Calculated properties

According to r²SCAN, a Ga atom (bonded to 6 O; 2.52 Å from the defect) at interstitial H (charge +1; as a hydroxyl; nearest metals Ga at 2.4 Å, Ga at 2.5 Å, In at 3.0 Å, Ga at 3.2 Å and Ga at 3.3 Å) in amorphous In-Ga oxide (In:Ga = 1:2) (remark: such values missed their lab check; a learned potential made the glass; includes a lasting rearrangement of the glass) has a ⁷¹Ga quadrupole coupling constant (C_Q) of 12.3 MHz and an electric field gradient asymmetry parameter of 0.48.
According to r²SCAN, a Ga atom (bonded to 5 O; 2.99 Å from the defect) at an O vacancy with one H 2.9 Å away (charge -1; as H on metal; the missing O was bonded to 3 Ga; the metals nearest to the vacant site are Ga at 1.3 Å, Ga at 1.6 Å, Ga at 2.6 Å, Ga at 3.5 Å and Ga at 3.5 Å) in non-crystalline Ga2O3 (remark: such values missed their lab check; a learned potential made the glass; metals trap two of the electrons) has a ⁷¹Ga quadrupole coupling constant (C_Q) of 36.0 MHz and an electric field gradient asymmetry parameter of 0.38.
According to LAK on r2SCAN geometries, a Ga atom (bonded to 5 O; 3.50 Å from the defect) at interstitial H (charge +1; as a hydroxyl; nearest metals Ga at 2.4 Å, Zn at 2.5 Å, Ga at 3.1 Å, Ga at 3.2 Å and Ga at 3.3 Å) in amorphous indium gallium zinc oxide with an atomic ratio of In:Ga:Zn = 1:4:1 (remark: such values missed their lab check; a learned potential made the glass; includes a lasting rearrangement of the glass; the sign means little, as η is near 1) has a ⁷¹Ga quadrupole coupling constant (C_Q) of -6.7 MHz.
At the r²SCAN level, a Ga atom (with a share of the trapped electrons; neighbours O at 1.84, 1.90 and 1.91 Å; nearest metal Ga at 2.47 Å; 1.73 Å from the defect) at an O vacancy (charge 0; the missing O was bonded to 3 Ga; nearest metals Ga at 1.4 Å, Ga at 1.7 Å, Ga at 2.1 Å, Ga at 3.1 Å and Ga at 3.6 Å) in amorphous indium gallium oxide with an atomic In:Ga ratio of 1:5 (remark: such values missed their lab check; a learned potential made the glass; the sign means little, as η is near 1) shows a ⁷¹Ga quadrupole coupling constant (C_Q) of 20.9 MHz and an electric field gradient asymmetry parameter of 0.93.
According to LAK on r2SCAN geometries, a Ga atom (with a share of the trapped electrons; neighbours O at 1.91, 1.92 and 1.98 Å; nearest metal Ga at 2.60 Å; 1.38 Å from the defect) at an O vacancy (charge 0; the missing O was bonded to 3 Ga; nearest metals Ga at 1.4 Å, Ga at 1.6 Å, Ga at 2.0 Å, Ga at 2.8 Å and Zn at 3.1 Å) in amorphous gallium zinc oxide with an atomic Ga:Zn ratio of 5:1 (remark: such values missed their lab check; a learned potential made the glass) has a ⁷¹Ga quadrupole coupling constant (C_Q) of -17.8 MHz and an electric field gradient asymmetry parameter of 0.57.
At the LAK on r2SCAN geometries level, a Ga atom (bonded to 4 O at 1.83 to 1.86 Å) (the lower in coupling of 2 such) in amorphous indium gallium zinc oxide with an atomic ratio of In:Ga:Zn = 2:3:1 (no defects, quench #5) (remark: such values missed their lab check; a learned potential made the glass) shows a ⁷¹Ga quadrupole coupling constant (C_Q) of -15.8 MHz.
According to r²SCAN, a Ga atom (with a share of the trapped electrons; neighbours O at 1.93, 1.94, 1.97 and 2.06 Å; nearest metal In at 2.72 Å; 1.79 Å from the defect) at an O vacancy with one H 3.3 Å away (charge -1; as H on metal; the missing O was bonded to 2 Ga and 1 Zn; the metals nearest to the vacant site are In at 1.5 Å, Ga at 1.8 Å, Zn at 2.1 Å, In at 3.2 Å and Ga at 3.3 Å) in amorphous indium gallium zinc oxide with an atomic ratio of In:Ga:Zn = 1:2:1 (remark: such values missed their lab check; a learned potential made the glass; metals trap two of the electrons, and in HSE06 such forms are almost never as stable as charge +1) has a ⁷¹Ga quadrupole coupling constant (C_Q) of 6.5 MHz and an electric field gradient asymmetry parameter of 0.81.
At the LAK on r2SCAN geometries level, a Ga atom (bonded to 4 O; 3.47 Å from the defect) at an O vacancy holding one H (charge +1; as H on metal; the missing O was bonded to 3 Ga; nearest metals Ga at 1.6 Å, Ga at 2.7 Å, Ga at 3.2 Å, Ga at 3.4 Å and Zn at 3.4 Å) in amorphous gallium zinc oxide with an atomic Ga:Zn ratio of 2:1 (remark: such values missed their lab check; a learned potential made the glass; the sign means little, as η is near 1) shows a ⁷¹Ga quadrupole coupling constant (C_Q) of 13.9 MHz.
According to HSE06 on r2SCAN geometries, a Ga atom (bonded to 5 O; 3.70 Å from the defect) at an O vacancy (charge +2; the missing O was bonded to 4 In; nearest metals In at 2.2 Å, In at 2.4 Å, In at 2.5 Å, In at 2.7 Å and In at 3.6 Å) in amorphous indium gallium zinc oxide with an atomic ratio of In:Ga:Zn = 4:1:1 (remark: such values missed their lab check; a learned potential made the glass) has a ⁷¹Ga quadrupole coupling constant (C_Q) of 11.8 MHz.
At the HSE06 on r2SCAN geometries level, a Ga atom (with a share of the trapped electrons; neighbours O at 1.87, 1.89 and 2.07 Å; nearest metal Ga at 2.54 Å; 4.54 Å from the defect) at interstitial H (charge -1; as a hydroxyl; nearest metals Ga at 2.4 Å, Ga at 2.6 Å, Zn at 2.7 Å, Ga at 2.8 Å and Ga at 2.8 Å) in amorphous gallium zinc oxide with an atomic Ga:Zn ratio of 1:1 (remark: such values missed their lab check; a learned potential made the glass; metals trap two of the electrons) shows a ⁷¹Ga quadrupole coupling constant (C_Q) of 27.2 MHz and an electric field gradient asymmetry parameter of 0.75.
At the LAK on r2SCAN geometries level, a Ga atom (bonded to 4 O; 3.49 Å from the defect) at an O vacancy holding one H (charge +1; as H on metal; the missing O was bonded to 2 Ga and 2 Zn; nearest metals Zn at 1.8 Å, Ga at 1.9 Å, Ga at 2.4 Å, Zn at 2.4 Å and Ga at 3.5 Å) in amorphous indium gallium zinc oxide with an atomic ratio of In:Ga:Zn = 1:3:6 (remark: such values missed their lab check; a learned potential made the glass) shows a ⁷¹Ga quadrupole coupling constant (C_Q) of -18.8 MHz.
At the r²SCAN level, a Ga atom (bonded to 4 O; 2.55 Å from the defect) at interstitial H (charge -1; as a hydroxyl; nearest metals Ga at 2.3 Å, Ga at 2.6 Å, In at 2.6 Å, In at 2.9 Å and Ga at 3.1 Å) in amorphous indium gallium oxide with an atomic In:Ga ratio of 1:1 (remark: such values missed their lab check; a learned potential made the glass; metals trap two of the electrons, and in HSE06 such forms are almost never as stable as charge +1; includes a lasting rearrangement of the glass) shows a ⁷¹Ga quadrupole coupling constant (C_Q) of 14.0 MHz and an electric field gradient asymmetry parameter of 0.42.
According to r²SCAN, a Ga atom (bonded to 4 O; 2.50 Å from the defect) at interstitial H (charge -1; as H on metal; nearest metals Ga at 1.8 Å, In at 2.1 Å, Ga at 2.5 Å, Zn at 2.6 Å and Ga at 2.6 Å) in amorphous indium gallium zinc oxide with an atomic ratio of In:Ga:Zn = 1:3:2 (remark: such values missed their lab check; a learned potential made the glass; usually not the lowest form at this charge; the sign means little, as η is near 1) has a ⁷¹Ga quadrupole coupling constant (C_Q) of -14.3 MHz and an electric field gradient asymmetry parameter of 0.95.
According to r²SCAN, a Ga atom (with a share of the trapped electrons; neighbours O at 1.91, 1.96 and 2.05 Å; nearest metal Zn at 2.49 Å; 1.65 Å from the defect) at an O vacancy holding one H (charge -1; as H on metal; the missing O was bonded to 1 Ga and 2 Zn; nearest metals Zn at 1.6 Å, Ga at 1.6 Å, Zn at 2.6 Å, Zn at 2.7 Å and Zn at 3.4 Å) in amorphous indium gallium zinc oxide with an atomic ratio of In:Ga:Zn = 2:1:1 (remark: such values missed their lab check; a learned potential made the glass; it may ionize in a larger cell; metals trap two of the electrons, and in HSE06 such forms are almost never as stable as charge +1) has a ⁷¹Ga quadrupole coupling constant (C_Q) of -26.9 MHz and an electric field gradient asymmetry parameter of 0.86.
According to LAK on r2SCAN geometries, a Ga atom (bonded to 5 O at 1.86 to 2.06 Å) in amorphous In-Ga oxide (In:Ga = 2:1) (defect-free, quenched sample 5) (remark: such values missed their lab check; a learned potential made the glass) has a ⁷¹Ga quadrupole coupling constant (C_Q) of 12.9 MHz.
According to r2SCAN with semicore states, a Ga atom (bonded to 4 O at 1.82 to 1.89 Å) (the higher in coupling of 2 such) in amorphous gallium zinc oxide with an atomic Ga:Zn ratio of 1:2 (no defects, quench #7) (remark: such values missed their lab check; a learned potential made the glass) has a ⁷¹Ga quadrupole coupling constant (C_Q) of 21.8 MHz.